MS-B86bl predicts that the (110) surface of MnAgAl2 (P4/mmm) (3.9 Å film) has a net magnetic moment of 0.85 μB/atom.
r²SCAN+D3(BJ) gives CoC₄N₂H₈O₄ (C2/m) a net magnetic moment of 0.16 μB/atom.
vdW-DF-cx predicts that the (010) face of VPd₅ (Cmmm) (t_film = 22.8 Å) has a net magnetic moment of 0.13 μB/atom.
DFT-PBEsol gives the (110) surface of NdN (Fm-3m) (8.8 Å film) a net magnetic moment of 1.50 μB/atom.
hybrid DFT (HSE06) predicts that the (001) face of PtNi₂ (I4₁/amd) (t_film = 22.0 Å) has a net magnetic moment of 0.80 μB/atom.
PBEsol+SOC gives the (010) surface of GdTaO4 (P2/c) (10.9 Å film) a net magnetic moment of 1.16 μB/atom.
optPBE-vdW predicts that Mg₂CrFeAl₂O₈ (Imm2) (remark: not the ground state) has a net magnetic moment of 0.54 μB/atom.
r²SCAN+rVV10 predicts that the (112̄0) face of TiCoAl₂ (R3̄m) (t_film = 6.9 Å) has a net magnetic moment of 0.58 μB/atom.
DFT (r2SCAN) gives a (100) film of YFe4Ge2 (about 7 Å thick, with Sn for the outermost Ge) a net magnetic moment of 1.25 μB/atom.
DFT (r2SCAN) gives the (010) face of Ag₂CrGaF₈ (Cmmm) (t_film = 7.6 Å) a net magnetic moment of 0.25 μB/atom.
DFT-PBEsol predicts that the (010) face of BaRuCoO₅ (C2/c) (t_film = 9.3 Å) has a net magnetic moment of 0.25 μB/atom.
DFT-PBEsol predicts that the (100) face of NbFeNi₂ (I4/mmm) (t_film = 7.2 Å) has a net magnetic moment of 0.40 μB/atom.
hybrid DFT (HSE06) predicts that the (100) face of LaFeIrSi₂ (I4̄m2) (t_film = 10.2 Å) has a net magnetic moment of 0.51 μB/atom.
hybrid DFT (HSE06) gives the (001) surface of FeTeO3F (P21/c) (12.3 Å film) (remark: not the ground state) a net magnetic moment of 0.83 μB/atom.
hybrid DFT (HSE06) gives the (001) face of RhNi₄Cu₄ (I4/mmm) (t_film = 3.5 Å) a net magnetic moment of 0.43 μB/atom.
DFT-PBEsol gives the (010) surface of Na3SbCo2O6 (C2/m) (4.5 Å film) a net magnetic moment of 0.50 μB/atom.
DFT (r2SCAN) gives the (001) surface of NaRuPb2O6 (P21/c) (8.1 Å film) (remark: doubtful: the cells may differ in a second way, such as a distortion that only some of them made, so their differences needn't come from the stated change) a net magnetic moment of 0.12 μB/atom.
DFT (r2SCAN) gives LaYNi₇ (R3m) a net magnetic moment of 0.18 μB/atom.
rVV10 predicts that an ultrathin sheet of MnCo₂Se₆ (C2/m) (2 ML) has a net magnetic moment of 0.31 μB/atom.
TASK predicts that Ni₂Ge₃O₈ (C2/m) has a net magnetic moment of 0.31 μB/atom.
DFT-PBEsol gives a (110) film of Cs2Rh2NiS4 (about 8 Å thick (on the ordered crystal's own axes), with Se for the outermost S) a net magnetic moment of 0.07 μB/atom.
rVV10 predicts that HfVSnS6 (Cm) has a net magnetic moment of 0.11 μB/atom.
hybrid DFT (HSE06) predicts that the (110) surface of TaMn2Si (Fm-3m) (8.2 Å film) has a net magnetic moment of 0.75 μB/atom.
DFT-PBEsol predicts that the (001) surface of NiAu (P4/nmm) (13.9 Å film) has a net magnetic moment of 0.26 μB/atom.